Simulation summary

alpha-quartz silica (P3_221), fluorine–fluorine defect pair (F(i)–F(O)), charge 0, atom: F with 1 Si at 1.59 Å, part of the defect, the higher in binding energy of 2 such / PBEsol ΔSCF on r2SCAN geometries (remark: such values missed their lab check, which had only other elements) / F 1s core-level binding energy shift relative to substitutional F on the O site in charge state +1: -3.63 eV
gas-phase ion-pair formation e⁻ + TiCp2Cl → TiCp2⁺ + Cl⁻ + e⁻ / PBE0-D3(BJ)//ωB97X-D3(BJ) (remark: not checked against measurements) / 0 K thermochemical threshold energy: 6.51 eV